Computed values

[rVV10] Mo2Re2S3Te5 (space group P3m1), at 1.5 GPa: average DOS within approximately ±0.4 eV of the Fermi level = 0.497 states/eV per atom, degree of spin polarisation around E_F = 3.01 %, highest spin magnetic moment among all atomic sites = 0.157 Bohr magnetons
[rVV10] LaNi2Ge2 (space group I4/mmm): average DOS within approximately ±0.4 eV of the Fermi level = 0.865 states/eV per atom
[SG4] InSnBi (space group Fddd): average DOS within approximately ±0.4 eV of the Fermi level = 0.512 states/eV per atom
[TM] HfZr2SnTe8 (space group P2/m): average DOS within approximately ±0.4 eV of the Fermi level = 0.329 states/eV per atom
[HSE06 hybrid DFT] CrRu2MgZn (space group Pmmn): average DOS within approximately ±0.4 eV of the Fermi level = 0.299 states/eV per atom
[DFT (PBEsol)] Pt10SeS7 (space group P1): average DOS within approximately ±0.4 eV of the Fermi level = 0.309 states/eV per atom
[r2SCAN meta-GGA] CrTaF6 (space group P4/mmm), P4/mmm order with 67% unlike pairs: average DOS within approximately ±0.4 eV of the Fermi level = 0.261 states/eV per atom, degree of spin polarisation around E_F = -25.35 %, highest spin magnetic moment among all atomic sites = 3.743 Bohr magnetons
[MS-PBEl] HoPo (space group I4/mmm), +3% biaxial strain in the (001) plane: average DOS within approximately ±0.4 eV of the Fermi level = 1.033 states/eV per atom, highest spin magnetic moment among all atomic sites = 3.365 Bohr magnetons
[DFT (PBEsol)] Lu2Cu2S5 (space group P42/m), on the lattice of La2Cu2S5: average DOS within approximately ±0.4 eV of the Fermi level = 0.320 states/eV per atom
[HSE06 hybrid DFT] orthorhombic dichromium boride: average DOS within approximately ±0.4 eV of the Fermi level = 0.469 states/eV per atom
[DFT-LDA] Ca2FeO3Br (space group P4/nmm) (remark: not the ground state): average DOS within approximately ±0.4 eV of the Fermi level = 0.342 states/eV per atom, degree of spin polarisation around E_F = -72.83 %, highest spin magnetic moment among all atomic sites = 3.639 Bohr magnetons
[r2SCAN meta-GGA] HfSi5C3Ge3 (space group P3m1) (remark: doubtful): average DOS within approximately ±0.4 eV of the Fermi level = 0.278 states/eV per atom
[mBEEF] Ca2Ag7AuP4 (space group Pm), +2.4% biaxial strain in the (001) plane: average DOS within approximately ±0.4 eV of the Fermi level = 0.153 states/eV per atom
[rVV10+SOC] Ta2Pt2Se5Te3 (space group P3m1): average DOS within approximately ±0.4 eV of the Fermi level = 0.489 states/eV per atom
[TM] VWMo2Se8 (space group Imm2): average DOS within approximately ±0.4 eV of the Fermi level = 0.301 states/eV per atom
[DFT (PBEsol)] Cr2CN (space group P-6m2): average DOS within approximately ±0.4 eV of the Fermi level = 0.493 states/eV per atom
[PBEsol+SOC] Fe2Pt5Zn (space group I4/mmm), spins ferromagnetic: average DOS within approximately ±0.4 eV of the Fermi level = 0.800 states/eV per atom, highest spin magnetic moment among all atomic sites = 2.905 Bohr magnetons, largest absolute orbital contribution to an atom's magnetic moment = 0.054 Bohr magnetons
[WC] Co3GaAl2 (space group I4/mmm), I4/mmm order with 56% unlike pairs: average DOS within approximately ±0.4 eV of the Fermi level = 0.542 states/eV per atom
[rVV10] C2H4Sb4 (space group P21/c), +2% biaxial strain in the (010) plane: average DOS within approximately ±0.4 eV of the Fermi level = 0.182 states/eV per atom, strain-induced change in total energy = 2.247 meV atom⁻¹, average in-plane normal stress (+ tensile, − compressive) = 0.935 GPa
[DFT (PBEsol)] CuRh5Al9 (space group R3), at 6 GPa: average DOS within approximately ±0.4 eV of the Fermi level = 0.420 states/eV per atom
[LDA (VWN)] LaY5Sb6 (space group C2/m), +4.5% shear strain between [100] and [010]: average DOS within approximately ±0.4 eV of the Fermi level = 0.176 states/eV per atom
[TASK] Hg4SeS (space group R-3m): average DOS within approximately ±0.4 eV of the Fermi level = 0.260 states/eV per atom
[GFN1-xTB (tight binding)] TaW3Se8 (space group Pmm2): average DOS within approximately ±0.4 eV of the Fermi level = 0.436 states/eV per atom
[DFT-LDA] Ag3SbO4 (space group P-43n): average DOS within approximately ±0.4 eV of the Fermi level = 0.391 states/eV per atom